Calculated properties

r²SCAN ΔSCF predicts that an In atom (neighbours O at 2.06, 2.09, 2.22, 2.23, 2.26 and 2.26 Å; nearest metal Ga at 3.02 Å; 2.8 Å from the defect) at interstitial H (charge +1; as a hydroxyl; nearest metals Ga at 2.5 Å, Zn at 2.7 Å, Zn at 2.7 Å, In at 2.8 Å and Zn at 2.8 Å) in amorphous phase of InGaZnO4 (3 K/ps quench) (remark: not checked against measurements; a learned potential made the glass; without the cell's charged background, about 0.2 eV higher per unit of positive charge) has an In 3d core-level binding energy shift relative to the In average in the defect-free film of 0.05 eV.